Ga2In2P2SbAs [P1, No. 1] by rev-vdW-DF2 (remark: doubtful: it includes the strain energy of another functional's geometry) -> energy per atom referenced to the Pm-ordered phase with 62% unlike pairs 11.40 meV atom⁻¹
AlGaIn2P2As2 [P1, No. 1] by PBE+D3(BJ) (remark: doubtful: it includes the strain energy of another functional's geometry) -> energy per atom referenced to the Pm-ordered phase with 62% unlike pairs 0.271 meV atom⁻¹
Al2GaInP4 [P1, No. 1] by LDA -> energy per atom referenced to the Pm-ordered phase with 62% unlike pairs -0.014 meV atom⁻¹